MoCl5 on fluorinated wurtzite ZnO(10-10), surface F density 11.9 × 10¹⁴ cm⁻², adsorbed as the whole molecule, 0.75 per square nanometre by r²SCAN+rVV10 (remark: partly dissociated, with a bond stretched by over 18%; the surface is metastable, as it has a lower form; at best metastable, as a reacted form is lower in r2SCAN+rVV10; a bond of the surface opens) → deformation energy of the surface 8.79 eV, deformation energy of the adsorbate 2.94 eV, interaction energy of the deformed adsorbate and surface -14.00 eV, nonlocal dispersion term of the adsorption energy -0.66 eV, zero-point energy change on adsorption 0.05 eV, highest harmonic wavenumber of the adsorbate 972 cm-1
CF3 at the mono-H-terminated Si(111) surface, one H per topmost Si, adsorbed as the whole molecule, 0.87 per square nanometre by r²SCAN+rVV10 (remark: at best metastable, as a reacted form is lower in r2SCAN+rVV10; a bond of the surface opens) → deformation energy of the surface 2.34 eV, deformation energy of the adsorbate 0.23 eV, interaction energy of the deformed adsorbate and surface -2.94 eV, nonlocal dispersion term of the adsorption energy -0.14 eV, zero-point energy change on adsorption 0.04 eV, highest harmonic wavenumber of the adsorbate 1128 cm-1
HNMe2 adsorbed on α-quartz SiO2(10-10) with 7.6 vicinal silanols per nm², adsorbed as the whole molecule, 0.76 per square nanometre by r²SCAN+rVV10 (remark: at best metastable, as a reacted form is lower in r2SCAN+rVV10) → deformation energy of the surface 0.80 eV, deformation energy of the adsorbate 0.03 eV, interaction energy of the deformed adsorbate and surface -1.70 eV, nonlocal dispersion term of the adsorption energy -0.20 eV